bixbyite In2O3 (Ia-3), Bi on In's site, charge +1, spin 1/2, on the In site with 6 O at a mean 2.19 Å, about C2 symmetry, nucleus: In with 6 O at 2.15 to 2.20 Å, 3.89 Å from the atom with the most spin, mean of 2 alike
functional: DFT-HSE06
NQCC of ¹¹⁵In: 154 MHz
quadrupolar asymmetry parameter η$_{Q}$: 0.05
spin density integrated over the atom's Voronoi cell: 0.001 electrons
s-projected spin magnetization within the atom's PAW sphere: 0.001 electrons
d-orbital spin population in the atom's PAW sphere: 0.001 electrons